Task: estimate the r2SCAN result for NaCa3MgAlIr2O12 (I41/a).
Answer: max. atomic moment 1.09 Bohr magnetons and magnetic polarization J 0.00 T